Computed values

Crystal & System & Theory & Remark & Result \\
\hline
NH$_{2}$NH adsorbed on Ru(0001) precovered with 2.0 tmm per nm² & 1.02 nm² cell, tmm: trimethylenemethane & optB88-vdW//rev-vdW-DF2 & the same calculation in rev-vdW-DF2 missed its lab check on clean surfaces & formation energy (against NH3(g) and H2(g)) 0.30 eV; change in adsorption energy from the clean surface (positive if weaker) 0.22 eV \\
C interstitial near the SiO$_{2}$/4H-SiC(11$\bar{2}$0) interface & 2.5 Å into the amorphous SiO2 from interface 2, bonded to 2 O + 1 Si at charge +2, bonded to 2 O + 1 Si at charge -2, Fermi level at the VBM of 4H-SiC, against graphite & r2SCAN & one site in one model; includes a wider rearrangement of the stack; the defect moves or rebonds away from this site; not checked against measurements & formation energy (charge +1) 2.44 eV \\